First-principles data

We ran DFT (PBEsol) on TiO$_{2}$ (rutile phase, 8-f.u. supercell, 1 Ti replaced with Sn) ((110) film at 0% biaxial strain, space group C2/m, the ideal rutile cell's axes a ≤ b, single domain at 0 K and fixed strain) (remark: the same calculation in r2SCAN+rVV10 missed its lab check; undoped rutile TiO2 comes out much too soft) and found that its smallest principal component of the static permittivity tensor is 174, its intermediate principal value of the static permittivity tensor is 270 and its maximum principal static relative permittivity is 414.
We ran DFT (PBEsol) on (Sc, Ta) co-doped rutile TiO$_{2}$ with 1 Sc and 1 Ta on Ti sites in 16 formula units (lowest arrangement found, stress-free, space group Fmm2, the ideal rutile cell's axes a ≤ b, single domain at 0 K and fixed strain) (remark: the same calculation in r2SCAN+rVV10 missed its lab check; a very soft mode makes the permittivity uncertain along one axis; functionals disagree over twofold along one direction; functionals disagree on how polar it is; the cell is polar, so this may be a frozen ferroelectric's response; undoped rutile TiO2 comes out much too soft) and found that its smallest principal component of the static permittivity tensor is 248, its intermediate principal value of the static permittivity tensor is 392 and its maximum principal static relative permittivity is 1020.
When Ce-substituted anatase TiO$_{2}$ (1 Ce on Ti sites per 8 formula units) (stress-free, space group Cm, the ideal anatase cell's axes a ≤ b, single domain at 0 K and fixed strain) is calculated with DFT (PBEsol) (remark: the same calculation in r2SCAN+rVV10 missed its lab check; a very soft mode makes the permittivity uncertain along one axis; functionals give different space groups; the cell is polar, so this may be a frozen ferroelectric's response), the smallest principal component of the static permittivity tensor is 26.3, the intermediate principal value of the static permittivity tensor is 187 and the maximum principal static relative permittivity is 226.
We ran DFT (PBEsol) on a perovskite BaTiO$_{3}$ supercell of 8 formula units with 2 Ti replaced by Y and 1 O removed (lowest arrangement found, stress-free, space group P1, pseudocubic axes a ≤ b ≤ c, single domain at 0 K and fixed strain) (remark: the same calculation in r2SCAN+rVV10 missed its lab check) and found that its smallest principal component of the static permittivity tensor is 24.2, its intermediate principal value of the static permittivity tensor is 29.5 and its maximum principal static relative permittivity is 30.6.
We ran DFT (PBEsol) on perovskite-type SrTiO$_{3}$ ((001) film clamped to the lattice of BaSnO3, space group Ima2, pseudocubic axes a ≤ b, single domain at 0 K and fixed strain) (remark: the same calculation in r2SCAN+rVV10 missed its lab check; the cell is polar, so this may be a frozen ferroelectric's response; omits the quantum motion that keeps real SrTiO3 non-polar) and found that its smallest principal component of the static permittivity tensor is 19.2, its intermediate principal value of the static permittivity tensor is 38.8 and its maximum principal static relative permittivity is 39.9.
When La-doped anatase TiO$_{2}$ with 2 La on the Ti sublattice and 2 H at interstitial sites per 8 f.u. (lowest arrangement found, stress-free, space group P-1, the ideal anatase cell's axes a ≤ b, single domain at 0 K and fixed strain) is calculated with r²SCAN+rVV10 with PBEsol's Born charges and ε∞ (remark: this method missed its lab check; the anatase cell is partly reconstructed), the smallest principal component of the static permittivity tensor is 16.2, the intermediate principal value of the static permittivity tensor is 24.7 and the maximum principal static relative permittivity is 27.9.
When rutile TiO2 with 1 Ga for Ti and 1 Ta for Ti in 16 formula units (lowest arrangement found, stress-free, space group Fmmm, the ideal rutile cell's axes a ≤ b, single domain at 0 K and fixed strain) is calculated with r²SCAN+rVV10 with PBEsol's Born charges and ε∞ (remark: this method missed its lab check; functionals disagree over twofold along one direction; undoped rutile TiO2 comes out much too soft), the smallest principal component of the static permittivity tensor is 260, the intermediate principal value of the static permittivity tensor is 314 and the maximum principal static relative permittivity is 325.
We ran r²SCAN+rVV10 with PBEsol's Born charges and ε∞ on Hf-substituted perovskite SrTiO$_{3}$ (1 Hf on Ti sites per 4 formula units) ((111) film at -2% biaxial strain, space group P1, pseudocubic axes a ≤ b ≤ c, single domain at 0 K and fixed strain) (remark: this method missed its lab check; for one orientation of the dopants; the cell is polar, so this may be a frozen ferroelectric's response; omits the quantum motion that keeps real SrTiO3 non-polar) and found that its smallest principal component of the static permittivity tensor is 64.7, its intermediate principal value of the static permittivity tensor is 168 and its maximum principal static relative permittivity is 338.